First-principles data

[RPBE//rev-vdW-DF2] N2H4* → 2 NH2* step on Ru(0001) bearing an adlayer of 2.9 CH2CHCH2/nm², supercell area of 1.02 nm² (remark: any barrier to entering the layer is left out): saddle-point energy with respect to the gaseous reactant = 0.49 eV
[PBEsol] Pca2₁ ZrO2 with 6.25% In on cation sites, compensated by vacancies on 1.56% of O sites, (001) film, -2% biaxial strain, one Zr30In2O63 SQS, lowest-barrier unconstrained switching path found, 32 f.u. (remark: not checked against measurements): polarisation switching barrier = 26.2 meV per formula unit
[rev-vdW-DF2] α-cristobalite SiO2(101) with 4.9 single silanols per nm², band of the umbrella of CH3 bonded to Al (one mode per cell) at the reacting site after the step O-SiMe3* + AlMe2(OiPr) → O-AlMe(OiPr)* + SiMe4 (earlier: SiMe3(NMe2) binds at O-H and loses NMe2 as HNMe2), 1.6 nm² cell (remark: not checked against measurements; the product may have lower forms): infrared intensity per cell for polarization perpendicular to the surface = 14 km/mol
[PBEsol] lone Co adatom on stepped Zr(0001) at the B step (triangular microfacet) (remark: the same calculation in r2SCAN+rVV10 missed its lab check on metal adatoms; functionals disagree on its spin): E_ads(step foot) relative to the gas-phase atom (negative = exothermic) = -6.001 eV
[r2SCAN] molybdenum phosphide (P-6m2, no. 187), free-standing (10-10) nanofilm (thickness 0.84 nm), 6 atomic planes, asymmetric terminations, P-terminated upper surface with an ordered array of 9.7 O adatoms per nm², 300 K, current parallel to [1-210] (remark: not checked against measurements): ballistic Landauer conductance per unit width at μ − E_F = -0.2 eV = 5.31 G₀/nm, ballistic Landauer conductance per unit width at μ − E_F = -0.1 eV = 5.63 G₀/nm, ballistic Landauer conductance per unit width at μ − E_F = +0.1 eV = 5.63 G₀/nm, ballistic Landauer conductance per unit width at μ − E_F = +0.2 eV = 5.58 G₀/nm
[r²SCAN+rVV10] Pca2₁ ZrO2 with 6.25% Sn on the cation sites, film orientation (111), biaxial strain +2%, alloy model: one Zr30Sn2O64 SQS, domain state: single, tensor axes: 1 = long axis, 3 = P direction from the fluorite reference (remark: not checked against measurements): stiffness tensor element c44 = 81 GPa, stiffness tensor element c55 = 58 GPa, stiffness tensor element c66 = 101 GPa
[rev-vdW-DF2] elementary step cyclo[CCH2CH2CHCHCH2CH2CH]* + O* -> cyclo[CCCH2CH2CHCHCH2CH2]* + OH* on the Ir(100) surface (remark: not checked against measurements): reaction energy with each species adsorbed separately = -0.82 eV
[DD-PBE0 on HSE06 geometries] wurtzite aluminum nitride (P63mc, no. 186), germanium–vacancy complex (Ge(Al)–V(Al)), -1 charge state, S = 1/2, symmetry close to Cs: total net spin on aluminum atoms = 0.00 electrons, total net spin on germanium atoms = 0.00 electrons, total net spin on nitrogen atoms = 1.00 electrons
[HSE06] interstitial H near the interface of amorphous Al2O3 on ZnO(11-20), distance 0.8 Å into ZnO from interface 1, bonding: 1 O at q = +1, 2 Zn at q = -1 (remark: one site in one model; a metastable level; this method missed its lab check; includes rebonding): vertical transition level relative to the valence band maximum of ZnO, q = -1 → 0 = 0.43 eV, E(q = 0, geometry of q = -1) − E(q = 0, relaxed geometry) = 0.94 eV, mass-weighted distortion ΔQ (0/-1) = 7.4 amu^½ Å
[LAK on r²SCAN geometries] amorphous ternary oxide containing gallium and zinc in a mole ratio of 1 to 1, O atom (bonded to 2 Ga and 1 Zn; 2.50 Å from the defect) at interstitial H (charge -1; as H on metal; nearest metals Zn at 1.7 Å, Zn at 1.7 Å, Zn at 2.8 Å, Zn at 3.1 Å and Ga at 3.2 Å) (remark: such values missed their lab check; a learned potential made the glass; usually not the lowest form at this charge): C_Q (e²qQ/h) of ¹⁷O = 5.16 MHz
[RPBE ΔSCF on r²SCAN+rVV10 geometries] Pt(111) (clean surface), surface Pt atom (bonded to H and 9 Pt, and to 2 B of the adsorbate; 0.2 Å above the adsorbate-free surface's top heavy atom) beside reacted B2H6 (split into B2H3 (on Pt) and 3 × H (on Pt)), at a coverage of 0.94/nm² (remark: its lab check passed, but had no case like this; other products may be lower): Pt 4f7/2 BE (vs. E_F, one-point calibration to experiment) = 72.00 eV, ΔBE(Pt 4f7/2) vs. the substrate peak = 0.94 eV
[LAK on r²SCAN geometries] R-3c α-Ga2O3 with 1.56% Nb_Ga (Nb concentration 6.5×10²⁰ cm⁻³), periodic charge-neutral doping, pristine r2SCAN lattice constants, SOC not included (remark: not checked against measurements; dopant states pin the Fermi level, so the carrier count is an estimate): band center of the lowest minority-spin Nb d-derived CB state above the valence-band maximum = 5.80 eV, minimum energy of the lowest spin-minority Nb d level in the CB, measured from the valence band maximum = 5.72 eV, top of the lowest Nb d level for minority spin inside the conduction band, VBM-referenced = 5.91 eV, occupancy of the lowest-energy minority-spin Nb d-like state in the CB = 0.0 %, Nb site-projected fraction of the lowest minority-channel Nb d-like CB state = 67 %